DFT results

DFT (PBEsol) gives the polar Pca2₁ phase of HfO2 with 3.12 cat.% Al and F on 1.56% of anion sites (zero stress, one Hf31AlO63F special quasirandom structure (SQS)) (remark: not checked against measurements) a theoretical E_gap (counting any defect levels) of 4.37 eV.
r²SCAN+rVV10 gives vacancy-compensated Dy-doped HfO2 (monoclinic, P21/c) with 6.25% Dy on cation sites and 1.56% vacancies on O sites (zero stress, one Hf30Dy2O63 special quasirandom structure (SQS)) (remark: not checked against measurements; 4f levels left out) a theoretical E_gap (counting any defect levels) of 4.25 eV.
HSE06 on r²SCAN+rVV10 geometries gives Zn/Si co-substituted wurtzite GaN with cation-site fractions of 16.7% Zn and 16.7% Si (zero stress, one Ga32Zn8Si8N48 special quasirandom structure (SQS)) (remark: this method missed its lab check) a theoretical E_gap (counting any defect levels) of 2.69 eV.
DD-PBE0 on r²SCAN+rVV10 geometries gives the Ruddlesden-Popper phase Ca2ZrO4 (film orientation: (001), biaxial strain: -2%, space group: Pbca) (remark: not checked against measurements) a theoretical E_gap of 6.44 eV.
HSE06 on r²SCAN+rVV10 geometries predicts that 6-layer WSe2 with AbA BcB AbA BcB AbA BcB stacking (sites labeled bottom to top, uppercase for anions and lowercase for cations) (remark: not checked against measurements) has a theoretical E_gap of 1.61 eV.
r2SCAN meta-GGA predicts that orthorhombic antipolar ZrO2 (space group No. 61, Pbca) containing germanium on 6.25% of its cation sites (epitaxially strained to the (111) plane of the polar phase at -2% biaxial strain, in its own lowest-energy orientation, single Zr30Ge2O64 SQS) (remark: not checked against measurements) has a theoretical E_gap (counting any defect levels) of 3.91 eV.
DFT (PBEsol) predicts that zinc blende AlN with Be on 4.17% of the cation sites and Hf on 4.17% of the cation sites (stress-free, one quasi-random Al44Be2Hf2N48 cell) (remark: the same calculation in HSE06 missed its lab check) has a theoretical E_gap (counting any defect levels) of 2.59 eV.
HSE06 on r²SCAN+rVV10 geometries predicts that wurtzite GaN with Lu on 8.33% of the cation sites ((0001) film at +1% biaxial strain, one quasi-random Ga44Lu4N48 cell, uniform polarization reversal through the layered hexagonal structure) has a theoretical E_gap (at the transition state) of 2.93 eV.